interstitial H in amorphous In-Si oxide (In:Si = 5:1), 155-atom sample no. 4, Fermi level at the conduction band minimum, against ½H2 / HSE06 (relaxed in HSE06) (remark: a learned potential made the glass; the activation energy is too high, to judge by measurements on In-Ga-Zn oxides) / E$_{form}$,min + E$_{mig}$ (long-range), charge +1: 0.10 eV
gas-phase dissociative ionization e⁻ + MoO2(NH2)(iPr-amd) → MoO2(iPr-amd) + NH2⁺ + 2 e⁻, iPr-amd: N,N'-diisopropylacetamidinato / r²SCAN-D4//ωB97X-D3(BJ) (remark: not checked against measurements) / thermochemical threshold at 0 K: 13.88 eV
otherwise pristine Si(001)-2×1 surface except for one Ge atom located just underneath the site, reaction SiH2Cl* → SiHCl* + H* (decomposition of an adsorbed fragment; the group's H moves to a surface Si atom that is three or more bonds from its site, and its Si atom bonds to a surface Si atom that is two bonds from its site) at the two atoms of one dimer (Si-SiH2Cl and Si-Cl), A = 2.36 nm² per surface cell / r²SCAN+rVV10 (remark: not checked against measurements; a bare dimer is flat rather than buckled in some state; the reference surface relaxed to a lower form) / net energy change on reaction, ΔE: -0.64 eV
sixfold-coordinated site on the α-AlF$_3$ (01$\bar{1}$2) surface, reaction Al* + 3 F* + 3 Sn(acac)2(g) → Al vacancy + Al(acac)3(g) + 3 SnF(acac)(g) at a top Al atom (originally bonded to 6 F), surface area of 1.92 nm² per cell / r²SCAN+rVV10 (remark: this method missed its lab check on which materials etch) / energy of the overall reaction per atom removed: 3.86 eV
the gas-phase addition RuO4 + SiCl(CH3)3 → RuO3(Si(CH3)3(O))Cl / PW6B95-D3(BJ)//ωB97X-D3(BJ) (remark: not checked against measurements; a species has a lower, rearranged form; a ground state's spin is unsure) / ΔH$_r$(T = 298 K): 78.4 kJ/mol
MgO, Ti$_{Mg}$ center, charge +1, spin 1/2, about D4h symmetry / PBEsol on HSE06 geometries / total net spin on magnesium atoms: 0.02 electrons / total net spin on oxygen atoms: 0.12 electrons / total net spin on titanium atoms: 0.85 electrons
the gas-phase dissociative electron attachment e⁻ + WCl5(NEt2) → WCl5 + NEt2⁻ / B2GP-PLYP-D3(BJ)//ωB97X-D3(BJ) (remark: not checked against measurements) / thermochemical threshold at 0 K: 1.91 eV
Ti-alloyed polar Pca2₁ HfO$_2$ with Ti on 12.5% of cation sites, in-plane lattice fixed to the polar phase's (111) plane at 0% biaxial strain, most stable orientation of this phase, one Hf$_{28}$Ti$_4$O$_{64}$ special quasirandom structure / HSE06 on r²SCAN+rVV10 geometries (remark: not checked against measurements) / total energy difference with respect to the Pca2_1 ferroelectric film: 0.0 meV per formula unit
amorphous Ga-Zn oxide (Ga:Zn = 2:1), Ga atom (bonded to 5 O; to 4 O without the defect; 3.70 Å from the defect) at interstitial H (charge -1; as a hydroxyl; nearest metals Ga at 2.4 Å, Zn at 2.5 Å, Zn at 2.7 Å, Ga at 3.2 Å and Ga at 3.2 Å) / DFT (r2SCAN) (remark: such values missed their lab check; a learned potential made the glass; metals trap two of the electrons) / ⁷¹Ga quadrupolar coupling constant C_Q: -19.8 MHz / quadrupolar asymmetry: 0.67
gaseous SiEtF2, name: ethyldifluorosilicon / G0W0@ωB97X-D3(BJ)//ωB97X-D3(BJ) (remark: not checked against measurements) / E$_B$ of occupied level 7 (numbered from the HOMO, degenerate levels grouped): 15.3 eV / E$_B$ of occupied level 8 (numbered from the HOMO, degenerate levels grouped): 15.6 eV / E$_B$ of occupied level 9 (numbered from the HOMO, degenerate levels grouped): 16.2 eV / E$_B$ of occupied level 10 (numbered from the HOMO, degenerate levels grouped): 16.4 eV / E$_B$ of occupied level 11 (numbered from the HOMO, degenerate levels grouped): 16.6 eV / E$_B$ of occupied level 12 (numbered from the HOMO, degenerate levels grouped): 17.4 eV
amorphous indium zinc oxide with an atomic In:Zn ratio of 1:2, O atom (bonded to 2 In and 2 Zn; 2.90 Å from the defect) at an O vacancy holding one H (charge -1; as H on metal; the missing O was bonded to 4 Zn; nearest metals Zn at 1.6 Å, Zn at 1.6 Å, Zn at 1.8 Å, Zn at 2.1 Å and Zn at 3.3 Å) / HSE06 on r²SCAN geometries (remark: such values missed their lab check; a learned potential made the glass; it may ionize in a larger cell; metals trap two of the electrons, and in HSE06 such forms are almost never as stable as charge +1) / C_Q (e²qQ/h) of ¹⁷O: -1.77 MHz
S diffusion along the coincidence interface of Mo(001) with TiN(001), domain-matched at 8:9 surface unit cells, 45° twist, TiN carrying strains of -0.7% and -0.7% / DFT-PBEsol (remark: the same calculation in r2SCAN missed its lab check; an idealized interface) / diffusion activation energy along [010], including any defect formation: 1.85 eV / diffusion activation energy along [$\bar{1}$00], including any defect formation: 1.85 eV / minimum activation energy over directions, referenced to bulk diffusion: -1.26 eV / difference between grain-boundary and bulk activation energies plus segregation energy (lowest-barrier direction): -3.65 eV
all-amorphous Al$_2$O$_3$-on-InGaZnO$_4$ stack, O atom (bonded to 1 Ga at 1.81 Å, 1 Zn at 1.91 Å and 1 In at 2.21 Å; 5.6 Å from the defect's centre; 1.7 Å into the amorphous InGaZnO4 from the interface) at an O vacancy with added 2 H (charge +4; 1.9 Å into the amorphous InGaZnO4 from the interface) in a stack / r²SCAN ΔSCF on HSE06 geometries (remark: atoms' shifts narrowly missed their lab check; one small model of the interface; includes a wider rearrangement of the stack; atoms move off their sites; the passivant doesn't stay bonded at the defect) / O 1s core-level shift relative to the same atom in the defect-free structure: 1.01 eV
tetragonal rutile SnO$_2$, Al$_{Sn}$-Al$_{Sn}$ associate, charge 0, spin 1, about C1 symmetry, nucleus: Al with 6 O at 1.84 to 2.12 Å, part of the defect, 2.12 Å from the atom with the most spin / hybrid DFT (HSE06) (remark: the isotropic part lacks core polarization) / ²⁷Al principal hyperfine constant A$_{ii}$ (smallest in magnitude): -12.1 MHz / principal ²⁷Al hyperfine coupling of second-largest magnitude: -12.4 MHz / largest-magnitude principal component of A(²⁷Al): -13.5 MHz
clean (11$\bar{2}$0)-oriented AlN surface, neutral Sc atom on Al's site, in-plane supercell area of 1.07 nm² / r²SCAN+rVV10 (remark: its k-points omit Γ, so the gap may be too wide) / highest occupied level of the slab (with Sc in the fifth atomic layer, relative to vacuum): -6.10 eV / lowest unoccupied level of the slab (with Sc in the fifth atomic layer, relative to vacuum): -2.06 eV
anatase TiO2 [I41/amd], Er on Ti's site / DD-RSH-CAM (remark: this charge state isn't settled) / Er off-site displacement, q = +1: 0.00 Å
single gold adatom at a close-packed step of Al(100) / r²SCAN+rVV10 (remark: this method missed its lab check on barriers) / upper-terrace diffusion barrier (hopping): 0.863 eV / diffusion barrier for hopping along the lower step edge: 0.571 eV / step-descent barrier by hopping, from the upper step edge: 0.862 eV / ΔE$_{ES}$ for the hopping mechanism, E$_{TS}$(descent) − E$_{TS}$(terrace): 0.028 eV / activation energy for step descent via the exchange mechanism, starting at the upper edge: 0.601 eV / additional step-edge barrier for exchange descent, taken as descent saddle energy minus terrace saddle energy: -0.233 eV
α-cristobalite SiO$_2$(101) surface with a single-silanol density of 4.9 nm⁻², reaction O-H* + Co(iPr-amd)2 → O-Co(iPr-amd)* + HiPr-amd (first ligand exchange; iPr-amd = N,N'-diisopropylacetamidinato), A = 1.63 nm² per surface cell / HSE06-D3(BJ)//r²SCAN+rVV10 (remark: r2SCAN+rVV10 missed its lab check on barriers; a spin crossing wasn't calculated) / transition state energy with respect to the isolated reactants: -1.10 eV / reverse activation energy from the adsorbed products: 0.87 eV / overall activation energy, largest rise from any state to a later one, with desorption included: 1.39 eV
clean (110) surface of RuAl, N atom (bonded to 2 C and Ta; one of 3 alike) of intact adsorbed Ta(NMe2)5, adsorbate coverage of 1.00 per nm² / r²SCAN ΔSCF on r²SCAN+rVV10 geometries (remark: not checked against measurements; at best metastable, as a reacted form is lower) / core-level N 1s binding-energy shift (relative to N bonded to 2 C and Ta in gaseous Ta(NMe2)5, a mean over 5 such atoms, after adding the adsorbate-free surface's work function): -0.28 eV / initial-state part of the N 1s shift (relative to N bonded to 2 C and Ta in gaseous Ta(NMe2)5, a mean over 5 such atoms, after adding the adsorbate-free surface's work function): 1.84 eV / final-state (screening) part of the N 1s shift (relative to N bonded to 2 C and Ta in gaseous Ta(NMe2)5, a mean over 5 such atoms, after adding the adsorbate-free surface's work function): -2.12 eV
chlorinated monoclinic HfO$_2$($\bar{1}$11) surface at a Cl coverage of 9.2 nm⁻², ligand transfer Cl* + Htfac → tfac* + HCl (tfac = trifluoroacetylacetonate), which hands tfac to a top Hf atom (originally bonded to 4 O and 3 Cl), surface area of 1.31 nm² per cell / RPBE//r²SCAN+rVV10 (remark: r2SCAN+rVV10 missed its lab check on barriers; a far lower form of the product probably exists; a higher saddle may lie on the way; a lower path may exist; includes the strain of a crowded layer) / reverse activation energy from the adsorbed products: 0.66 eV
argutite (GeO$_2$), Hg$_{Ge}$ center, charge -1, spin 1/2, about D2h symmetry, nucleus: O with 2 Ge at 1.78 Å and 1 Hg at 2.15 Å, 2.15 Å from the atom with the most spin, mean of 2 alike / r²SCAN on HSE06 geometries / ¹⁷O quadrupolar coupling constant C$_Q$: 6.67 MHz / net unpaired spin inside the atomic Voronoi polyhedron: -0.007 electrons
clean Si(001)-2×1, band of the symmetric Si-Cl stretch of Cl bonded to Si (mixed with the Ge-Si stretch of Si bonded to three Cl and Ge; the higher in wavenumber of 2 such; one mode per cell) at the reacting site after the step SiHCl3(g) → SiCl3* + H* (at the two atoms of one dimer (bare Si and bare Ge)), 2.4 nm² cell / DFT-PBEsol (remark: the product may have lower forms) / average length of the stretching bonds: 2.057 Å
single Ti adatom on monolayer MoTe$_2$ / r²SCAN+rVV10 / distance to the closest Te atom at the transition state for the easiest surface hop: 2.73 Å / perpendicular height at the transition state for the most favourable hop, referenced to the clean surface's highest atom: 1.93 Å / Bader charge at the saddle point for the most favorable hop: 0.72 e / absolute Hirshfeld spin moment of the adatom at the saddle point of the easiest hop: 2.70 μB
reaction 2 ZrCp2Cl2(g) + 6 H2(g) + 2 SiH4(g) → ZrSi2(s) + ZrCl4(g) + 10 C2H4(g) / r²SCAN+rVV10//rev-vdW-DF2 (remark: this method missed its lab check, putting depositions too far uphill) / electronic energy of reaction: 2.68 eV / Gibbs reaction energy at 200 °C, all gases at 1 bar each: 1.70 eV / Gibbs reaction energy at 300 °C, all gases at 1 bar each: 1.26 eV / Gibbs reaction energy at 400 °C, all gases at 1 bar each: 0.85 eV
ZrO$_2$, tetragonal, S.G. P42/nmc, cation sites 3.12% Ba and 6.25% Ta, cell and ions relaxed to zero stress, single Zr$_{29}$Ta$_2$BaO$_{64}$ SQS cell / HSE06 on r²SCAN+rVV10 geometries (remark: not checked against measurements) / computed energy band gap (counting any defect levels): 5.32 eV
c-BN, Mg$_{B}$-C$_{N}$ associate, q = -1, S = 1/2, approximately C_3v symmetry / PBEsol on HSE06 geometries / total net spin on boron atoms: 0.06 electrons / total net spin on carbon atoms: 0.58 electrons / total net spin on magnesium atoms: 0.09 electrons / total net spin on nitrogen atoms: 0.28 electrons
monoclinic ZrO$_2$ [P2$_1$/c, #14], Os$_{Zr}$ center, charge -1, spin 1/2, about C1 symmetry, nucleus: Zr with 7 O at 2.06 to 2.26 Å, 3.19 Å from the atom with the most spin / hybrid DFT (HSE06) (remark: hardly checked against measurements for such a metal; the isotropic part is numerically unsure by about 3 MHz; the isotropic part lacks core polarization) / zirconium-91 principal hyperfine coupling (smallest in magnitude): -11.4 MHz / intermediate-magnitude principal value of the ⁹¹Zr hyperfine tensor: -12.4 MHz / ⁹¹Zr principal hyperfine coupling constant of largest magnitude: -13.7 MHz
InGaZnO$_4$ [P2/m, #10], Zn$_{Ga}$-Sn$_{Ga}$ associate, ordered cations, spin moment of 1 μB in the +1 charge state and 0 μB in the 0 charge state / DFT (r2SCAN) (remark: one charge would lose its carrier to a band; depends on the cell's size; from an extrapolated curve; such barriers missed their lab check, and real ones can be far lower) / Marcus barrier for electron capture in charge state +1: 1.98 eV / Marcus barrier for hole capture in charge state 0: 0.14 eV
PtAl$_2$ [Fm$\bar{3}$m, #225], antisite mixing between the sublattices, chemical long-range order 0.74 on a scale from 0 for random to 1 for ordered / DFT-PBEsol / g(E$_F$), electronic density of states per atom at the Fermi level: 0.38 states/(eV atom) / total energy per atom referenced to the perfect lattice: 0.204 eV/atom
gaseous Zr(OEt)2, name: diethoxozirconium / binary-encounter-Bethe (BEB) theory on G0W0 levels//ωB97X-D3(BJ) (remark: not checked against measurements; a ground state's spin is unsure; spin-contaminated) / peak electron-impact TICS: 21.6 Å² / E(σ$_{max}$) for electron-impact ionization: 72 eV
MoSi$_2$ [I4/mmm, #139], O$_{i}$ center, 1 bar O$_2$ atmosphere, in the absence of compound formation / DFT (r2SCAN) (remark: not checked against measurements) / common logarithm of the equilibrium O-to-host atom ratio in solid solution at 100 °C: -21.0 / common logarithm of the equilibrium O-to-host atom ratio in solid solution at 400 °C: -13.8 / common logarithm of the equilibrium O-to-host atom ratio in solid solution at 800 °C: -10.3
amorphous phase of In-Ga-Zn-O with 1:4:1 cation stoichiometry, Zn atom (neighbours O at 1.91, 1.97 and 2.01 Å; H at 1.71 Å; nearest metal Zn at 2.71 Å; 1.71 Å from the defect) at an O vacancy holding one H (charge +1; as H on metal; the missing O was bonded to 1 In, 1 Ga and 2 Zn; nearest metals Zn at 1.9 Å, Zn at 1.9 Å, In at 2.2 Å, Ga at 2.5 Å and Ga at 3.6 Å) / HSE06 ΔSCF on r²SCAN geometries (remark: not checked against measurements; a learned potential made the glass; without the cell's charged background, about 0.2 eV higher per unit of positive charge) / Zn 2p XPS binding energy shift vs. the mean over Zn atoms in the defect-free film: 0.56 eV